According to DFT (r2SCAN), KRh4As3 (P4/mmm) has a volume of 19 Å³/atom.